Simulation summary

Calculations on HfTaGaC in No. 164 with DFT (PBEsol) yield a density of states within about 0.2 eV of the Fermi energy of 0.279 states/eV per atom, a GH of 119.8 GPa, a Hill-averaged Young's modulus of 293.0 GPa, a C11 of 336.8 GPa, a C12 of 91.48 GPa and a C13 of 109.0 GPa.
Calculations on VHf2MoC4 in No. 47 with HSE06 hybrid DFT yield a density of states within about 0.2 eV of the Fermi energy of 0.337 states/eV per atom.
Calculations on Sr2AuGa3 in No. 187 with MS2 yield a calculated Eg of 0.00 eV.
With PET-OMat-S (machine-learned potential), we obtain for In2GaP2Sb in No. 119 (under 2 GPa) a volume per atom of 26.5 Å3/atom.
With HSE06 hybrid DFT, we obtain for Zr2CrN in No. 166 a magnetic moment per atom of 1.08 Bohr magnetons per atom.
Calculations on Y4Te3Se2S2 in No. 5 with DFT-LDA yield an average electron effective mass of 0.34 m_e.
Calculations on CrTiSiC3 in P3m1 with DFT (PBEsol) yield a C13 of 115.4 GPa, a C33 of 341.3 GPa, a C44 of 5.42 GPa, a max. atomic spin moment ms of 1.378 μB and a Poisson's ratio νH in the Hill approximation of 0.411.
With HSE06 hybrid DFT, we obtain for HgZn2CdSSe3 in No. 8 (+1.5% equibiaxial strain in (001)) a lattice parameter along the a axis of 13.97 angstrom, a b of 4.178 angstrom, a c-axis length of 7.110 angstrom, a volumetric mass density of 5.810 g/cm3, an average nearest-neighbor distance of 2.484 angstrom and a d_min(Zn–first shell) of 2.423 angstrom.